- Sr₃MgNi₁₄ (space group R3m): PBE magnetic moment 0.3 μB per atom
- Ni₃Ga₂Sn₂ (space group Cm): MACE-MPA-0 (machine-learned potential) shear modulus (Hill average) 38.22 GPa, Young's modulus (Hill average) 101.1 GPa, Poisson's ratio (Hill average) 0.323, longitudinal speed of sound in a polycrystal 4.280 km/s, transverse speed of sound in a polycrystal 2.191 km/s, elastic Debye temperature 287.2 K
- PZT 50/50 (space group Pmm2), biaxial ε∥ = -1%, (001) plane: HSE03 calculated smallest direct gap 3.385 eV
- W₂MoS₃Se₃, ultrathin sheet: HSE06@PBE calculated smallest direct gap 2.158 eV